Crystal & Space group & Case & Theory & Remark & Result \\
\hline
free-standing Hf₀.₅Zr₀.₅O₂ slab (parent phase: polar orthorhombic Pca21, orientation: (100), cation layers: 3) & - & polar axis along c, alternating Hf and Zr planes, clean surfaces & r²SCAN+rVV10 & not checked against measurements; it may have no barrier to the lower form; only metastable & surface formation energy (mean of both faces) 2.25 J/m²; energy with respect to the bulk monoclinic (P21/c) phase 1232.3 meV per cation; ΔE above the lowest-energy configuration found for the same film 263 meV per cation; difference in vacuum energy level, positively poled face minus negatively poled face -0.12 eV \\
Pbcn ZrO₂ (101) slab in vacuum (5 cation layers) & - & orientation given in the axes of a 5.0 × 5.6 × 5.2 Å cell, both faces clean & r²SCAN+rVV10 & not checked against measurements; the Pbcn crystal isn't quite a minimum; it may have no barrier to the lower form; only metastable & surface formation energy (mean of both faces) 1.77 J/m²; ΔE above the lowest-energy configuration found for the same film 44 meV per cation; abs(E_vac(top face) − E_vac(bottom face)) 0.37 eV \\
Pbcn HfO₂ (111) slab in vacuum (5 cation layers) & - & orientation given in the axes of a 4.9 × 5.7 × 5.2 Å cell, both faces clean & LDA on r²SCAN+rVV10 geometries & not checked against measurements; it may have no barrier to the lower form; only metastable & surface formation energy (mean of both faces) 1.57 J/m²; energy with respect to the bulk monoclinic (P21/c) phase 656.9 meV per cation; abs(E_vac(top face) − E_vac(bottom face)) 0.00 eV \\
Ir & Fm3̄m, No. 225 & (320) facet, vicinal to (110), no surface reconstruction & LDA on rescaled PBEsol geometries & not checked against measurements & surface formation energy 3.63 J/m² \\
free-standing (110)-cut membrane of rutile-structured SnO₂ (P42/mnm) comprising 4 cationic layers & - & double-sided adsorption, 2 NH₃ per side per (2×1) cell of 43 Å² & LDA on r²SCAN+rVV10 geometries & not checked against measurements & surface formation energy (mean of both faces, relative to the crystal and free NH3 at 0 K) -0.15 J/m²; ΔE vs. bulk rutile (P42/mnm) + free NH₃ at 0 K -49.0 meV per cation; average adsorption energy E_ads per NH₃ molecule, referenced to the clean slab (negative if favourable) -2.002 eV \\